Crystal & Space group & System & Method & Remark & Result \\
\hline
a-InGaZnO (In:Ga:Zn = 1:4:1) & - & O atom (bonded to 2 In and 1 Zn; 3.17 Å from the defect) at an O vacancy (charge +2; the missing O was bonded to 1 In, 1 Ga and 1 Zn; nearest metals Ga at 2.4 Å, Zn at 2.6 Å, In at 2.6 Å, Ga at 2.8 Å and Ga at 2.9 Å) & r2SCAN & such values missed their lab check; a learned potential made the glass & quadrupole coupling C_Q of ¹⁷O 4.76 MHz; field-gradient asymmetry η 0.37 \\
amorphous In-Ga oxide (In:Ga = 3:1) & - & O atom (of a hydroxyl; neighbours In at 2.08 Å (which has 5 O), In at 2.24 Å (6 O); H at 0.990 Å; 0.99 Å from the defect) at interstitial H (charge -1; as a hydroxyl; nearest metals In at 2.6 Å, In at 2.6 Å, In at 3.0 Å, In at 3.0 Å and Ga at 3.2 Å) & r2SCAN ΔSCF & a learned potential made the glass; it may ionize in a larger cell; metals trap two of the electrons, and in HSE06 such forms are almost never as stable as charge +1; includes a lasting rearrangement of the glass; without the cell's charged background, about 0.2 eV higher per unit of positive charge & core-level O 1s binding-energy shift (relative to its element's mean in the defect-free film) 0.89 eV \\
a 3-atom Sb cluster on Si(100)-(2×1), with one H on each dimer atom & - & - & r2SCAN+rVV10 & this method missed its lab check; reactions weren't searched for, so a lower one may exist & energy of a form that breaks surface bonds, relative to the lowest intact form -0.88 eV \\
amorphous Ga2O3 & - & O atom (bonded to 3 Ga; 2.75 Å from the defect) at an O vacancy (charge +2; the missing O was bonded to 3 Ga; nearest metals Ga at 1.8 Å, Ga at 2.1 Å, Ga at 2.4 Å, Ga at 2.8 Å and Ga at 3.3 Å) & r2SCAN & not checked against measurements; a learned potential made the glass; the structure isn't a minimum in HSE06; includes a lasting rearrangement of the glass; without the cell's charged background, about 0.2 eV higher per unit of positive charge; with the core hole its sign may differ & initial-state O 1s binding-energy shift (relative to its element's mean in the defect-free film) 0.37 eV; initial-state O 1s binding-energy shift (relative to the same atom without the defect) 0.45 eV \\
Al7BN8 & Cm & Zn in an interstitial position (Zn_i), an ordered alloy & DD-RSH-CAM & a lower state may be missing; the guest may have taken a host atom's site; this method missed its lab check & transition level above valence band (+1/0) 3.73 eV; transition level below conduction band (+1/0) 2.17 eV \\
4H-SiC & P63mc & vanadium (V, which isn't a vacancy) on Si's site next to interstitial F, 4H polytype, charge -2, spin 1, on the hexagonal site of Si, about Cs symmetry, nucleus: F with 2 Si at 1.86 Å and 1 V at 1.92 Å, part of the defect, 1.92 Å from the atom with the most spin & HSE06 & - & net spin on the atom (in its Voronoi cell) 0.034 electrons; net p spin on the atom (in its PAW sphere) 0.001 electrons \\
bare θ-TaN(0001), ending in Ta & - & O atom (in C6MoO6; bonded to C; one of 2 alike) of reacted Mo(CO)6 (split into C5MoO5 (on Ta) and CO (on Ta)), coverage 1.12 per nm² & r2SCAN on r2SCAN+rVV10 geometries & the surface is metastable, as it has a lower form; other products may be lower; a charge-transfer final state, so the main line may lie higher & Bader charge of O (with the core hole, counting its charge) -0.72 e; adsorbate's gain of Bader electrons with the core hole (which overstates the charge transfer) 0.91 \\
W–O bond cleavage in WO2(OH)-OWO2OH (a cluster model of WO3) by Cl⁻ in aqueous solution & - & 3 further explicit waters, etchant at 1 mol/L, a path on which the metal first binds the new group & PBE0-D3(BJ)/SMD//B3LYP-D4 & this method missed its lab check; the change with temperature is unreliable; rough, as its top isn't a saddle; the metal has fewer neighbors than in many solids, so may react far more easily than its film; the metal may hold too few waters; ωB97M-V's barriers on metals are below measured ones; forms with a further bridge, which can be much lower, were left out & log10 of the Eyring rate per bond in s⁻¹ (80 °C, 1 mol/L of etchant) 6.1 \\